First-principles data

formula  symmetry  method  remark  mixing energy relative to P and As in the Cmce structure [meV per atom]
AsP3  Cm  DFT (LDA)  doubtful: it includes the strain energy of another functional's geometry  29.34